[LAK] NiCu2Al (P4/mmm), same cell size and shape as TiCu2Al: magnetic moment per atom = 0.00 μ_B/atom
[r2SCAN+rVV10] Fe2O3 (R-3c): magnetic moment per atom = 2.00 μ_B/atom [measured: saturation moment per atom 0.002 μB (α (hematite), in a saturating field, along perpendicular to [111], weak ferromagnetic moment of canted antiferromagnet)]
[B3LYP] MnGa2Se4 (I-4), -3.6% biaxial strain in the (001) plane: magnetic moment per atom = 0.71 μ_B/atom
[LDA] Sc2V2O7 (C2/m): magnetic moment per atom = 0.18 μ_B/atom
[WC] LaMnGe (P4/nmm): magnetic moment per atom = 0.62 μ_B/atom
[HSE06] Au2CrO2 (P-3m1), under biaxial strain of -1% in the (0001) plane (remark: doubtful: the k-mesh, or the interpolation on it, may be too coarse): magnetic moment per atom = 0.59 μ_B/atom
[PBEsol] Gd2O2S (P-3m1), on the lattice of Er2O2S: magnetic moment per atom = 2.80 μ_B/atom
[AM05] Ba2LaRuO6 (P-1), pressurized to 4 GPa (remark: not the ground state): magnetic moment per atom = 0.30 μ_B/atom
[PBEsol] TiAgF6 (P-1), under biaxial strain of +0.5% in the (001) plane: magnetic moment per atom = 0.12 μ_B/atom
[HSE06] MgNiO2 (I41/amd), +2% biaxial strain in the (001) plane, other dimensions held (remark: not the ground state): magnetic moment per atom = 0.50 μ_B/atom
[PBEsol+SOC] EuCa2Zn2 (Cmmm): magnetic moment per atom = 1.50 μ_B/atom
[WC] L21 MnNi2Ga: magnetic moment per atom = 0.99 μ_B/atom [measured: saturation moment per atom 1.05 μB]